O6 Pb1 Sc2 Sn1 (space group #123)
functional: PBEsol
V/N: 14.0 Å3/atom

Ru3 Si1 (space group #225)
functional: SevenNet-l3i5 (machine-learned potential)
V/N: 13.6 Å3/atom

WCrGe2Si2 (space group Amm2), +2% biaxial strain in the (001) plane
functional: PBE
V/N: 14.3 Å3/atom

CoFe2O4 (space group F-43m)
functional: MACE-MPA-0 (machine-learned potential)
V/N: 11.4 Å3/atom